First-principles data

| Compound | Symmetry | Method | Remark | Spin-summed Fermi surface area [Å⁻²] | ⟨v_F⟩ [×10⁵ m/s] | Fermi-level DOS per atom [states/(eV atom)] |
|---|---|---|---|---|---|---|
| TaIr | Pmma | TASK | not checked against measurements; the lattice has imaginary phonons at 295 K in one or more functionals | 34.1 | 5.64 | 0.665 |